{"formula": "In2GaP3", "sg": "Imm2", "case": "+1.5% uniaxial strain along [100]", "xc": "MACE-MPA-0 (machine-learned potential)", "cell volume per atom [Å³ per atom]": 24.9}